[r²SCAN] La₂Cu₂AlGa₅ (space group #38), ε_[001] = +1.2%, uniaxial: unit-cell parameter a = 6.048 angstrom, lattice parameter b = 6.046 angstrom, cell parameter along the c axis = 10.52 angstrom, density ρ = 6.741 g cm⁻³, average nearest-neighbor distance = 2.595 angstrom, d_min(Al–first shell) = 2.437 angstrom